Simulation summary

Within HSEsol, W2VSnS8 (Imm2) is found to have a calculated band gap of 0.00 eV.